First-principles data

HISS gives a single oxygen vacancy near the interface between (100)-oriented orthorhombic HfO₂ and the amorphous SiO₂ beneath it (o-HfO₂, d = 0.4 Å from interface 2, 2 Hf neighbours) (remark: one site in one model; the same calculation in HSE06 missed its lab check) a trap level Et(+2/0) referenced to EV of orthorhombic HfO₂ of 5.29 eV and a trap level Et(0/-2) referenced to EV of orthorhombic HfO₂ of 6.09 eV.
TASK predicts that a single oxygen vacancy near the interface between (100)-oriented orthorhombic HfO₂ and the amorphous Al₂O₃ beneath it (o-HfO₂, d = 5.9 Å from interface 1, 3 Hf neighbours) (remark: one site in one model; the same calculation in HSE06 missed its lab check) has a trap level Et(0/-2) referenced to EV of orthorhombic HfO₂ of 4.83 eV.